Computed values

LuNbO3 in Ima2; r2SCAN+rVV10; volume 12 A^3/atom
W3Si2 in I4/mmm; r²SCAN; magnetization M 0.0 Bohr magnetons per atom